{"formula": "samarium gallium oxide (Sm3GaO6)", "sg": "Cmc21, no. 36", "xc": "hybrid DFT (HSE06)", "remark": "4f levels left out", "theoretical band gap [eV]": 5.31}
{"formula": "MgZr(PO4)2·4H2O", "sg": "P-1, no. 2", "xc": "r2SCAN+rVV10", "theoretical band gap [eV]": 5.26}
{"formula": "AgIn3P2Te2", "sg": "P-4m2, no. 115", "xc": "hybrid DFT (HSE06)", "theoretical band gap [eV]": 0.73}
{"formula": "ScAsSe", "sg": "P4/nmm, no. 129", "xc": "r2SCAN+rVV10", "theoretical band gap [eV]": 0.00}
{"formula": "Sb2AsS2", "sg": "C2/m, no. 12", "xc": "hybrid DFT (HSE06)", "theoretical band gap [eV]": 0.64}
{"formula": "CeMn2Si2C", "sg": "P4/mmm, no. 123", "xc": "DFT (r2SCAN)", "theoretical band gap [eV]": 0.00}
{"formula": "chalcopyrite CuGaSe2", "xc": "hybrid DFT (HSE06)", "theoretical band gap [eV]": 1.36, "measured": "band gap 1.7 eV (chalcopyrite)"}
{"formula": "barium nitride (BaN2)", "sg": "C2/c, no. 15", "xc": "DFT-PBEsol", "theoretical band gap [eV]": 0.00}
{"formula": "CdGa2SiAs4", "sg": "I-42m, no. 121", "xc": "hybrid DFT (HSE06)", "theoretical band gap [eV]": 1.17}
{"formula": "AlSb2Se2Cl4", "sg": "P-1", "xc": "hybrid DFT (HSE06)", "theoretical band gap [eV]": 1.73}
{"formula": "magnesium sulfide (MgS)", "sg": "F-43m, no. 216", "xc": "hybrid DFT (HSE06)", "theoretical band gap [eV]": 4.57}
{"formula": "barium tin sulfide (Ba4SnS5)", "sg": "I4, no. 79", "xc": "G0W0 with spin-orbit coupling", "theoretical band gap [eV]": 3.13}